Computed values

HLE17 run on Ni3ZnO7 (space group R-3) finished: theoretical widest gap near the Fermi level = 1.165 eV, theoretical gap between filled and empty levels = 1.165 eV
r2SCAN0 run on CdSnO2 (space group Pm), V(Cd)[0] (site 3 of 3), 24 atoms/cell finished: theoretical widest gap near the Fermi level = 2.002 eV, theoretical gap between filled and empty levels = 2.002 eV
hybrid DFT (HSE06) run on layered antiperovskite Li7O2Br3, V(Br)[0] (12-fold site), 24 atoms/cell finished: theoretical widest gap near the Fermi level = 3.027 eV, theoretical gap between filled and empty levels = 1.067 eV, net spin moment of the cell = 1 μB, largest spin moment on one atom = 0.028 μB
DFT (LDA) run on Ca4Mg3H14 (space group P31m), Mg(Ca)[0] (site 2 of 2), 63 atoms/cell finished: theoretical widest gap near the Fermi level = 2.427 eV, theoretical gap between filled and empty levels = 2.427 eV